Within HSE06, interstitial Cl in HfSiO4 (I41/amd) (remark: this charge state isn't settled) is found to have a nearest-neighbour Cl–O distance, charge state +4 of 1.49 Å, a nearest-neighbour Cl–O distance, charge state +1 of 1.81 Å and a nearest-neighbour Cl–Si distance, charge state -1 of 2.23 Å. Si2Cl6/NiSi(010) (Ni/Si-terminated, axis convention b < a < c) was studied in rev-vdW-DF2 (remark: this method missed its lab check on binding energies), where its Gibbs adsorption energy within the harmonic approximation at 200 °C and 10 Pa equals 0.77 eV, its Gibbs adsorption energy within the harmonic approximation at 300 °C and 10 Pa equals 1.03 eV and its Gibbs adsorption energy within the harmonic approximation at 400 °C and 10 Pa equals 1.28 eV. Within optB88-vdW//r2SCAN+rVV10, an inhibitor layer of methanethiol (bound by MeSH → CH3S* + ½ H2) on bare Ru(0001) (1.57 nm² cell) (remark: r2SCAN+rVV10 missed its lab check on layers' densities and losses) is found to have a coverage-dependent reaction energy per added molecule (5.1 to 5.7 molecules per nm²) of -1.50 eV, a coverage-dependent reaction energy per added molecule (5.7 to 6.3 molecules per nm²) of -1.36 eV and a coverage-dependent reaction energy per added molecule (6.3 to 7 molecules per nm²) of -0.36 eV. the dissociation of an adsorbed C6 chain into CCCC* and C2* on the Rh(111) surface (chain-C6: a chain of bare carbon atoms) was studied in harmonic transition-state theory on optB88-vdW//rev-vdW-DF2 (remark: the same calculation in rev-vdW-DF2 missed its lab check on barriers), where its log10 k_fwd (s⁻¹) at 200 °C equals -5.5, its log10 k_fwd (s⁻¹) at 300 °C equals -2.4, its log10 k_fwd (s⁻¹) at 400 °C equals -0.2 and its log10 kb (s⁻¹ per site, unit coverages) at 300 °C equals 1.7.